DFT results

crystal; system; method; ionization energy [eV]
wolframite-type indium niobate; (001) surface plane, slab thickness = 10.4 Å; PBE0@PBE; 8.39
SiO2 (silicon dioxide); thin (001)-oriented layer, ca. 7 Å thick, outermost oxygen exchanged for selenium; DFT-PBE; 6.44